Task: estimate the r2SCAN result for Ba2SnPbO6 (Fm-3m, no. 225) (remark: doubtful: it includes the strain energy of another functional's geometry).
Answer: mixing energy relative to BaSnO3 and BaPbO3 in the Pm-3m structure 1.189 meV atom⁻¹